Simulation summary

r2SCAN+rVV10 predicts that a surface Ru atom (bonded to 6 Al and 4 Ru, and to Cl of the adsorbate; 0.1 Å above the adsorbate-free surface's top heavy atom) beside intact adsorbed SiMe3Cl on pristine RuAl(110) (surface coverage 1.00 nm⁻²) (remark: at best metastable, as a reacted form is lower) has a min. Ru-Al bond distance of 2.58 Å, a longest Ru-Al bond distance of 2.64 Å, a d_min(Ru–Ru) of 2.98 Å, a maximum bond distance r_max(Ru–Ru) of 3.05 Å and a substrate–adsorbate bond distance d(Ru–Cl) of 2.57 Å.